{"compound": "amorphous InGaZnO4 of low density (5.24 g/cm³)", "system": "Zn atom (neighbours O at 1.86, 1.93, 2.03 and 2.12 Å; nearest metal Ga at 2.77 Å), defect-free, quenched sample 3", "method": "HSE06 ΔSCF on r2SCAN geometries", "remark": "not checked against measurements; a learned potential made the glass", "XPS chemical shift ΔE_b of the Zn 2p level relative to its mean in the defect-free film [eV]": -0.18}
{"compound": "quartz (silica)", "space_group": "P3221, No. 154", "system": "H in an interstitial position complexed with a Sn-for-Si substitution, charge 0, spin 1/2, about C1 symmetry, nucleus: O with 1 Si at 1.61 Å and 1 Sn at 1.95 Å, 1.95 Å from the atom with the most spin", "method": "HSE06", "¹⁷O isotropic hyperfine coupling constant [MHz]": -61.4, "b(¹⁷O) in A∥ = a + 2b [MHz]": -20.7, "¹⁷O quadrupolar coupling constant C_Q [MHz]": -4.52, "η_Q": 0.89, "N↑ − N↓ in the atom's Voronoi cell [electrons]": 0.120, "s-orbital spin population in the atom's PAW sphere [electrons]": 0.008}
{"compound": "otherwise clean Si(001)-2×1 with its in-plane lattice constant strained by −1.5%", "system": "reaction SiH2Cl* → SiHCl* + H* (decomposition of an adsorbed fragment; the group's H moves to a surface Si atom that is three or more bonds from its site, and its Si atom bonds to a surface Si atom that is two bonds from its site) at the two atoms of one dimer (Si-SiH2Cl and Si-Cl), 2.29 nm² cell", "method": "transition-state theory on rev-vdW-DF2//r2SCAN+rVV10", "remark": "r2SCAN+rVV10 missed its lab check on barriers; a lower path may exist", "base-10 logarithm of the barrier-crossing rate constant in s⁻¹ at 400 °C": 1.4, "base-10 logarithm of the barrier-crossing rate constant in s⁻¹ at 600 °C": 3.9, "base-10 logarithm of the barrier-crossing rate constant in s⁻¹ at 800 °C": 5.4, "base-10 logarithm of the barrier-crossing rate constant in s⁻¹ at 1000 °C": 6.5}
{"compound": "pristine Mo(110)", "system": "reaction [C4H9S]* + Mo(C6H6)2 → [C4H9S]Mo(C6H6)* + C6H6 at a full inhibitor layer of butanethiol (bound by BuSH → C4H9S* + ½ H2; 5.9 per nm²), 1.54 nm² cell, gas at 10 Pa", "method": "transition-state theory on r2SCAN+rVV10", "remark": "not checked against measurements; a structure isn't fully relaxed; from a constrained structure, not a true saddle; the final products' energy is unknown; with estimated vibrations", "log₁₀ of the net reaction rate per surface site (s⁻¹) at 150 °C, side reactions ignored": -75.8, "log₁₀ of the net reaction rate per surface site (s⁻¹) at 250 °C, side reactions ignored": -61.5, "log₁₀ of the net reaction rate per surface site (s⁻¹) at 350 °C, side reactions ignored": -51.7}